DFT results

* one Hf atom on free-standing monolayer 1H-MoS2 with O in place of both S atoms of one column: r²SCAN+rVV10 (remark: not checked against measurements; the atom pulls one of the sheet's from its place) barrier to pass through the sheet from where it lands 3.11 eV
* one Br atom on a suspended h-BN monolayer with a B-centred tetravacancy (the B and its three nearest neighbours removed): rev-vdW-DF2 on r²SCAN+rVV10 geometries (remark: r2SCAN+rVV10 missed the one such barrier measured; bonds of the sheet break open; partly strain, at r2SCAN+rVV10's lattice constant) barrier to pass through the sheet from where it lands 1.55 eV, energy relative to the free atom (at the transition state for passing through) -0.02 eV, energy relative to ½ Br2 (at the transition state for passing through) 1.22 eV, energy relative to an adatom on the pristine sheet (at the transition state for passing through) 0.57 eV